DFT results

## tetragonal In1 Np2 Pt2 in P4/mbm
PBE results
magnetic moment per atom: 0.00 μB/atom

## Sr3Mn2O5(OH)2 in C2
r2SCAN+rVV10 results
magnetic moment per atom: 0.00 μB/atom